First-principles data

When atomic N adsorbed on θ-TaN(0001), with a full layer of NH in the places of the next N (coverage 1.12 per nm²) is calculated with rev-vdW-DF2 (remark: an idealized termination; a bond of the surface opens), the shortest bond length between an N atom of the adsorbate and an Ta atom of the surface is 2.09 angstrom.